Formula  Symmetry  System  Method  Density of states within about 0.2 eV of the Fermi level [states/eV per atom]
Mg4Se5Y  I4/mmm, #139  in the unit cell of Mg4ScSe5  HSE  0.151